In3TaO7 (C2221) / r2SCAN / crystallographic density Dx 7.71 g/cm^3 / energy relative to competing phases 114 meV/atom / cohesive energy per atom 5.35 eV per atom
Zr8Pb5C6 (P2/m) / r2SCAN / average volume per atom 19.2 A^3/atom
MnIr2 (Cm) / r2SCAN / enthalpy of formation -0.28 eV per atom
Hf5O9F2 (P21), (001) surface plane / r2SCAN / valence band maximum below the vacuum level 7.62 eV
larnite (Ca2SiO4) / evGW0 from r2SCAN / Eg^dir (evGW₀) 8.23 eV
ScZr2N (P-3m1) / r2SCAN / maximum local magnetic moment 0.10 Bohr magnetons / magnetization 0.00 T / absolute DOS spin polarization at EF 0.00 % / E(lowest non-FM order) − E(FM) -40 meV per magnetic atom
Nb2Mo7C6O2N2 (P-3m1), (0001) surface plane / r2SCAN / E_surf 0.05 J/m2
Zr3Pt3Sb4 (I-43d), compare: mixture / LDA against the same mixture / energy above the competing phase assemblage in the local-density approximation 15 meV/atom
β-SrCN2 (R-3m) / HSEsol / computed minimum direct band gap 5.33 eV / computed band-gap energy (incl. SOC) 4.29 eV / crystallographic density Dx 3.16 g/cm^3 / energy relative to competing phases -370 meV/atom
K2BeSnSe4 (I-42m) / r2SCAN+rVV10 / G 19 GPa / tensile modulus 46 GPa
BiGaHfSnO8 (Imm2) / HSE06 / computed minimum direct band gap 2.07 eV
Mo3Ru2Ir2Zn3 (C2/m) / r2SCAN / crystallographic density Dx 12.43 g/cm^3 / cohesive energy per atom 4.97 eV per atom / total density of states (TDOS) at EF 0.584 per eV per atom
Sc2Hf8Sn2N9 (P4/mmm) / r2SCAN / crystallographic density Dx 10.80 g/cm^3 / energy relative to competing phases 69 meV/atom / cohesive energy per atom 6.86 eV per atom / total density of states (TDOS) at EF 0.28 per eV per atom
Y2Si2O7 (C2) / PBEsol / net magnetization 0.00 μB/atom
CaAg2Sn2Cl8 (Pnn2) / HSE06 / computed minimum direct band gap 3.25 eV
Ir5Pt2 (R-3m), (0001) surface / r2SCAN / E_surf 1.48 J/m2
Pb4TiIr3O14 (R-3m), V_O[0] / r2SCAN / M_tot(with vacancy) − M_tot(pristine) 0.00 Bohr magnetons
Fe13Ti7O30 (P1), V_O[0], O-rich / r2SCAN+U / E_form 3.68 eV
GaAl2Ge2As3 (R3m) / r2SCAN / net magnetization 0.00 μB/atom
Si (P2/m) / r2SCAN / enthalpy of formation 0.10 eV per atom
Ca2PbF6 (P-3m1) / r2SCAN+rVV10 / crystal elongation from the Wulff construction 1.1 / degree of flatness of the equilibrium particle shape 1 / area fraction of the dominant facet family in the Wulff shape 70 % / weighted surface energy of the Wulff shape 0.47 J/m2 / E_f of a 5 nm nanoparticle -3.640 eV per atom / Wulff shape sphericity Ψ 0.86
Mg14Cd7Zn14GeSe34 (Cm), (100) surface / r2SCAN (remark: may be polar) / E_surf 0.64 J/m2
Sr2P (R-3m), (10-17) surface plane / r2SCAN / work function φ 2.51 eV
KMo2(PO4)3 (C2), (100) surface, on: anion / r2SCAN+U / anion-site hydrogen adsorption energy ΔE_ads -1.37 eV